DFT results

Crystal & System & Method & Remark & Result \\
\hline
layered hexagonal (held flat) Al0.67Sc0.33N with Zn on 4.17% of the cation sites and Si on 4.17% of the cation sites & stress-free, one quasi-random Al28Sc16Si2Zn2N48 cell & r²SCAN+rVV10 & - & effective coordination number of aluminum 4.5; mean bond length of aluminum atoms 1.972 Å; effective coordination number of scandium 4.8; mean bond length of scandium atoms 2.110 Å; effective coordination number of silicon 4.4; mean bond length of silicon atoms 1.858 Å \\
β-Si3N4 (0001) with surface densities of 6.0 nm⁻² for NH2 and 6.0 nm⁻² for NH & O atom (in C4H10O2Sb; bonded to C and Sb; one of 2 alike) of the adsorbed product of the step N-H* + Sb(OEt)3 → N-Sb(OEt)2* + EtOH, coverage 0.67 × 10¹⁴ cm⁻² & PBEsol ΔSCF on r²SCAN+rVV10 geometries & its lab check passed, but had no case like this; the product may have lower forms; less sure, as electrons probably drifted into a level that the hole pulls down & BE(O 1s) relative to E_vac of the surface prior to adsorption (single-line experimental calibration) 535.44 eV \\